DFT results

Compound & Symmetry & Case & Functional & Remark & Result \\
\hline
wurtzite ZnO & P6$_{3}$mc, No. 186 & substitutional N on the O site (N$_\text{O}$), q = -1, without phonon-carrier scattering, orientational average & r²SCAN + T-matrix and Boltzmann transport & this method missed its lab check on dopants that give free carriers; the defect's scattering is probably a little low & threshold defect concentration (lowering the lattice thermal conductivity at 300 K by 10%) 1.9e+20 cm⁻³ \\
gas-phase electron-impact dissociative ionization SiH(CF$_{3}$) + e⁻ → Si(CF$_{3}$)⁺ (rearranged) + H + 2e⁻ & - & - & r²SCAN-D4//ωB97X-D3(BJ) & not checked against measurements & thermochemical threshold energy at 0 K 9.88 eV \\
I⁻ formation from gas-phase TiI4⁻ by neutral loss of TiI3 & - & - & ωB97M-V//ωB97X-D3(BJ) & not checked against measurements; unsure, as CCSD(T) disagrees & dissociation energy at 0 K 2.64 eV \\
hydroxyl-terminated α-Al$_{2}$O$_{3}$(0001) at a bridging OH coverage of 15.3 nm⁻² & - & Br atom (in Br3Hf; bonded to Hf; accepting an H bond from O; Br-Hf 2.61 Å) of the adsorbed product of the step O-H* + HfBr4 → O-HfBr3* + HBr, coverage 0.73 × 10¹⁴ cm⁻² & HSE06 ΔSCF on r²SCAN+rVV10 geometries & its lab check passed, but had no case like this; the product may have lower forms & core-level Br 3d5/2 binding energy (from the vacuum level of the adsorbate-free surface, calibrated to one measured line) 72.69 eV \\